DFT results

compound  theory  remark  result
a-W50Si20N30  r²SCAN  a learned potential made the glass  volumetric mass density 12.6 g/cc
a-Si7As9Se84  a learned potential  -  density (d) 3.920 g/cc; total atomic number density 31.459 atoms/nm³; average coordination 2.233
amorphous Si52Sr17Al16Y15 oxynitride with 7% N  r2SCAN+rVV10  a learned potential made the glass  mass per unit volume 3.354 g/cc; E 81.463 GPa; average cation coordination 4.840; mean nearest-neighbour bond distance 2.019 Å; formation energy per atom -3.095 eV/atom
Fe75Hf10B15 metallic glass  r²SCAN  a learned potential made the glass  volumetric mass density 8.60 g/cc
Mo42Cu24Ta21Al13 metallic glass  r²SCAN  a learned potential made the glass  mass per unit volume 10.464 g/cc; mean coordination number ⟨r⟩ 12.523; mean nearest-neighbour bond distance 2.805 Å; formation energy per atom 0.138 eV/atom
a-In15As45Se40  r2SCAN+rVV10  a learned potential made the glass  mass per unit volume 4.967 g/cc; E 23.639 GPa; mean coordination number ⟨r⟩ 3.063; mean nearest-neighbour bond distance 2.567 Å; formation energy per atom -0.167 eV/atom
Fe74B26 metallic glass  r²SCAN  a learned potential made the glass  mass per unit volume 7.238 g/cc; mean coordination number ⟨r⟩ 12.085; mean nearest-neighbour bond distance 2.435 Å; formation energy per atom -0.011 eV/atom
amorphous Si18Ge9Te73  a learned potential  -  density (d) 4.785 g/cc; total atomic number density 27.509 atoms/nm³; average coordination 2.598